## RbMnVBr6 in P312, neutral Br vacancy, 27-atom cell
r²SCAN results
mean outward NN displacement Δr around the defect: 0.410 Å
largest host-atom relaxation distance: 0.453 Å

## MgLa2Cu3Zn4 in P-4m2, Cu_Zn× (site 3 of 3), relative to the pure elements, supercell of 30 atoms
LDA results
remark: doubtful: it includes the strain energy of another functional's geometry
E_form: 0.3 eV